Computed values

r²SCAN gives an In atom (neighbours O at 2.05, 2.05, 2.15, 2.16 and 2.29 Å; nearest metal Zn at 2.98 Å; 5.14 Å from the defect) at an O vacancy (charge +1; the missing O was bonded to 2 In and 1 Ga; nearest metals Ga at 1.8 Å, In at 2.1 Å, In at 2.4 Å, In at 2.8 Å and Ga at 3.4 Å) in amorphous indium gallium zinc oxide with an atomic ratio of In:Ga:Zn = 2:1:1 (remark: not checked against measurements; a learned potential made the glass; this method's Ga and In couplings were 30 to 70% too small in two measured radicals; the isotropic part lacks core polarization; this form is never the stable one in HSE06) an isotropic part of the ¹¹⁵In hyperfine tensor of 77.9 MHz, a smallest-magnitude eigenvalue of the In-115 hyperfine matrix of 75.7 MHz, a principal ¹¹⁵In hyperfine coupling constant of intermediate magnitude of 75.8 MHz and a ¹¹⁵In hyperfine interaction along the principal axis of strongest coupling of 82.4 MHz.
harmonic transition-state theory on r²SCAN+rVV10//rev-vdW-DF2 gives the reaction of adsorbed Zn(C2H5) with adsorbed H to form adsorbed Zn and adsorbed C2H6 on Ir(111) (remark: the same calculation in rev-vdW-DF2 missed its lab check on barriers) a log10 k_fwd (s⁻¹ per site, unit coverages) at 200 °C of 1.8, a log10 k_fwd (s⁻¹ per site, unit coverages) at 300 °C of 3.6, a log10 k_fwd (s⁻¹ per site, unit coverages) at 400 °C of 4.9 and a log10 of the reverse rate coefficient in s⁻¹ per surface site at 300 °C, for unit coverages of the reacting species of 4.3.
PBEsol on rescaled r²SCAN geometries gives a free-standing 3.06 nm thick (110) film of Au [Fm-3m] (21 atomic layers, 300 K, current along [001]) (remark: not checked against measurements) a ballistic electrical conductance per unit transverse length of 30.7 G₀/nm, a ballistic electrical conductance divided by cross-section area of 0.784 ×10¹⁵ S/m², an area-normalized ballistic conductance relative to bulk of 0.888 and a (σ/τ)/(σ/τ)_bulk at equal constant τ of 0.778.
ωB97X-D3(BJ) gives the pre-reaction complex of the gas-phase oxidative addition MoBr4 + NH3 → MoH(NH2)Br4 (triplet) an entropy change from the isolated reactants at 298 K and 1 bar of -140.8 J/(mol K), a Hirshfeld charge of the first reactant fragment of -0.23 e and a net spin population on the first reactant fragment of 1.97.